First-principles data

o-hafnium(IV) oxide (space group Pca2₁, orthorhombic), C–C defect pair (C_O–C_O), charge -1, spin 1/2, on the O site with 4 Hf at a mean 2.18 Å and the O site with 4 Hf at a mean 2.18 Å, about C1 symmetry, nucleus: C with 1 C at 1.48 Å and 4 Hf at 2.14 to 2.45 Å, part of the defect, 1.48 Å from the atom with the most spin
functional: r²SCAN on HSE06 geometries
remark: the electron may be partly the host's own
Voronoi atomic spin population ρ: 0.200 electrons

hafnium zirconate (space group Pc, monoclinic), C–F defect pair (C_O–F_O), polar orthorhombic phase, Hf and Zr in alternate (001) planes, charge -2, spin 1/2, on the O site with 1 Hf and 2 Zr at a mean 2.11 Å and the O site with 2 Hf and 2 Zr at a mean 2.19 Å, about C1 symmetry, nucleus: Zr with 6 O at 2.11 to 2.43 Å and 1 F at 2.14 Å, with the most spin
functional: DD-PBE0 on HSE06 geometries
Voronoi atomic spin population ρ: 0.409 electrons